Pb8 S3 Se3 Te2 in No. 6
functional: r²SCAN
a: 7.566 angstrom
unit-cell edge length b: 4.372 angstrom
length of lattice vector c: 14.55 angstrom

Fe2Co5Ge in Pbam
functional: r²SCAN
remark: doubtful: it relaxed to a cell whose proportions differ from the given one's by over 8%
average volume per atom: 11.4 Å^3/atom

Ca1 I4 Li2 in No. 12
functional: SevenNet-0 (machine-learned potential)
heat of formation: -1.51 eV per atom

Ge1 La4 Te3 in No. 65, $\mathrm{S_{Te}}$ (site 2 of 2), 1 in 12
functional: r²SCAN
a: 9.125 angstrom
unit-cell edge length b: 12.84 angstrom
length of lattice vector c: 4.513 angstrom
average nearest-neighbor distance at the 6-coordinate dopant site: 3.040 angstrom
atomic volume change ΔΩ/Ω$_0$: -1.779 %